Simulation summary

Crystal & Symmetry & Case & Functional & Remark & Result \\
\hline
2H-AlN & - & substitutional Ir on the Al site (Ir_{Al}), net magnetization 2 μB (q = 0), 3 μB (q = -1) & HSE06 & from an extrapolated curve; such barriers missed their lab check, and real ones can be far lower & classical h⁺ capture barrier (CCD curve crossing, q_initial = -1) 1.73 eV \\
ZB GaAs & - & substitutional Bi on the Ga site (Bi_{Ga}), net magnetization 0 μB (q = +2), 1 μB (q = +1) & HISS & from an extrapolated curve; such barriers missed their lab check, and real ones can be far lower & classical barrier for electron capture at charge state +2 (configuration-coordinate diagram) 1.70 eV \\
ordered Hf₀.₅Zr₀.₅O₂ & Pc & H-Mg pair (Hᵢ–Mg_{Hf}), spin-polarized, total moment 1 μB at charge state 0 and 0 μB at charge state -1, not the lowest-energy structure but a metastable one at charge state -1 & HSE06 & one charge is never the lowest (negative U); such barriers missed their lab check, and real ones can be far lower & classical barrier for electron capture at charge state 0 (configuration-coordinate diagram) 2.02 eV \\
zinc-blende Si₀.₅Ge₀.₅ & F4̄3m & O-vacancy pair (Oᵢ–V_{Si}), ordered alloy, total magnetic moment 0 μB for q = 0 and 1 μB for q = -1 & DD-r²SCAN & the same atoms are lower as another defect; from an extrapolated curve; such barriers missed their lab check, and real ones can be far lower & classical barrier for electron capture at charge state 0 (configuration-coordinate diagram) 0.57 eV \\